DFT results

* NiBi2SnO6 (R3, No. 146): PBEsol harmonic average of the effective mass of holes over crystal directions 4.221 m_0, largest on-site spin moment 1.568 μ_B
* InGaAlN3 (Cmc21): PBEsol (remark: doubtful) harmonic average of the effective mass of holes over crystal directions 0.513 m_0
* β-cristobalite silica (Fd-3m, No. 227), +2.4% uniaxial strain along [001]: r²SCAN (remark: doubtful) harmonic average of the effective mass of holes over crystal directions 1.390 m_0
* AlBN2 (R3m), +1% biaxial strain in the (0001) plane: PBEsol (remark: doubtful) harmonic average of the effective mass of holes over crystal directions 0.675 m_0
* Mg2ZnO3 (P-3m1, No. 164): PBE harmonic average of the effective mass of holes over crystal directions 1.076 m_0
* Al2GeSiO7 (Cm, No. 8): r2SCAN+D3(BJ)-ATM (remark: doubtful) harmonic average of the effective mass of holes over crystal directions 1.897 m_0
* zinc metastannate (ZnSnO3) (C2/m, No. 12): PBE (remark: doubtful) harmonic average of the effective mass of holes over crystal directions 3.106 m_0
* B2NP (Cmm2): optB88-vdW harmonic average of the effective mass of holes over crystal directions 0.510 m_0
* SnZrO3 (P4mm): LDA harmonic average of the effective mass of holes over crystal directions 0.529 m_0
* GeSi4C5 (I-4m2, No. 119): LDA (remark: doubtful) harmonic average of the effective mass of holes over crystal directions 0.488 m_0
* hafnium silicate (HfSiO4) (P-42_1m, No. 113), at 2.5 GPa: r2SCAN+rVV10 harmonic average of the effective mass of holes over crystal directions 2.100 m_0
* Ca3NSb (Pm-3m), on the lattice of Ca3NBi: LDA harmonic average of the effective mass of holes over crystal directions 0.139 m_0, Hill-averaged shear modulus GH 53.60 GPa, Young's modulus E in the Hill approximation 124.8 GPa, c11 135.9 GPa, c12 24.92 GPa
* In2O3 (Pbcn), -2.4% uniaxial strain along [001]: PBEsol (remark: doubtful) harmonic average of the effective mass of holes over crystal directions 2.750 m_0
* NbSbO5 (Cc, No. 9): PBE (remark: doubtful) harmonic average of the effective mass of holes over crystal directions 3.389 m_0
* Ga7AlP8 (P3m1, No. 156), -1% biaxial strain in the (0001) plane: revPBE harmonic average of the effective mass of holes over crystal directions 0.263 m_0, energy relative to the unstrained structure 2.520 meV per atom, mean in-plane stress (negative in compression) -1.870 GPa
* SnSiO4 (P2, No. 3): PBE (remark: doubtful) harmonic average of the effective mass of holes over crystal directions 5.657 m_0